Calculated properties

Q: What does HSE06 give for a neutral Mg antisite on the Cd site in ordered Mg₀.₅Cd₀.₅Te (C2/m) (48-atom cell, from the pure elements) (remark: doubtful: it includes the strain energy of another functional's geometry)?
A: The defect formation energy is -1.2 eV.

Task: estimate the r2SCAN result for a neutral vacancy on the Sc sublattice (next to 2 As and 4 Sb) in ordered ScAs₀.₂₅Sb₀.₇₅ (Cmmm) (32-atom cell, from the pure elements).
Answer: defect formation energy 4.4 eV

Q: What does optPBE-vdW give for a neutral vacancy on the Ta sublattice in TaRuSi (Pnma) (24-atom cell, from the pure elements) (remark: doubtful: it includes the strain energy of another functional's geometry)?
A: The defect formation energy is 2.9 eV.

Task: estimate the PBEsol result for a neutral Al vacancy (next to 1 P and 3 Sb) in In3Al2P4Sb (Cm) (30-atom cell, from the pure elements).
Answer: defect formation energy 2.2 eV

Q: What does r²SCAN+D3(BJ)-ATM+SOC give for a neutral vacancy on the Si sublattice (site 3 of 3) in NbSi₇C₈ (P4̄m2) (64-atom cell, from the pure elements)?
A: The defect formation energy is 4.6 eV.

Q: What does HSE06 give for a neutral In antisite on the Al site (site 2 of 5) in InAl₇PAs₇ (Cm) (32-atom cell, from the pure elements) (remark: doubtful: it includes the strain energy of another functional's geometry)?
A: The defect formation energy is 0.7 eV.

Task: estimate the rVV10 result for a neutral vacancy on the Ca sublattice in CaI₂ (calcium iodide) (R3̄m) (36-atom cell, I-rich).
Answer: defect formation energy 0.7 eV

Q: What does r2SCAN give for a neutral S antisite on the Zr site in Hf₂Zr₂NbS₁₀ (P3̄m1) (45-atom cell, from the pure elements) (remark: doubtful: it includes the strain energy of another functional's geometry)?
A: The defect formation energy is 7.1 eV.

Task: estimate the r2SCAN result for a neutral Ga antisite on the In site (site 1 of 2) in ordered In₀.₇₅Ga₀.₂₅P (I4̄2m) (32-atom cell, from the pure elements).
Answer: defect formation energy 0.0 eV

Task: estimate the r2SCAN result for a neutral Ge antisite on the Ga site (5-fold site) in Ba₂Zn₄Ga₃Ge (C222) (30-atom cell, from the pure elements).
Answer: defect formation energy -0.3 eV

Task: estimate the MACE-MPA-0 (machine-learned potential) result for a neutral vacancy on the Hf sublattice (next to 5 Hf, 5 Pd and 5 Si) in HfPdSi (P2₁/m) (36-atom cell, from the pure elements).
Answer: defect formation energy 3.3 eV

Q: What does HSE06 give for a neutral vacancy on the Th sublattice in AlB2-type thorium disilicide (24-atom cell, Si-rich) (remark: doubtful: it includes the strain energy of another functional's geometry)?
A: The defect formation energy is 2.4 eV.